Within PET-OMat-S (machine-learned potential), trigonal Ga₂Al₂As₃Sb in P3m1, trigonal is found to have a shear modulus (Hill average) of 33.81 GPa, a Young's modulus (Hill average) of 84.44 GPa, an elastic constant C11 of 103.1 GPa, an elastic constant C12 of 35.39 GPa, an elastic constant C13 of 26.55 GPa and an elastic constant C33 of 121.4 GPa.

Within r2SCAN, monoclinic LiGaSTe in Cc, monoclinic is found to have a shear modulus (Hill average) of 18.59 GPa, a Young's modulus (Hill average) of 47.84 GPa, a Poisson's ratio (Hill average) of 0.287, a longitudinal speed of sound in a polycrystal of 3.952 km/s and a transverse speed of sound in a polycrystal of 2.162 km/s.